Calculated properties

When Si_As in Li2Mg3As2S in P4/mmm (substituted fraction x = 1/8) is calculated with revPBE+D3(BJ), the DOS within ~0.4 eV of E_F is 0.210 states/eV per atom. We ran DFT (PBE) on Ru3HgC in R-3m (remark: doubtful) and found that its DOS within ~0.4 eV of E_F is 1.156 states/eV per atom and its degree of spin polarisation around E_F is -4.04 %. When Hf2NbZr3C3N3 in P31m is calculated with RPBE, the DOS within ~0.4 eV of E_F is 0.311 states/eV per atom. When Zr4InGa in P-6m2 is calculated with DFT-LDA, the DOS within ~0.4 eV of E_F is 0.904 states/eV per atom.